Calculated properties

triclinic ZnGaSbTe (No. 1) | HSE06 | theoretical smallest valence-to-conduction band separation at the same k-point 1.34 eV
orthorhombic LiCaF3 (No. 62) | HSE06 | theoretical bandgap energy 10.5 eV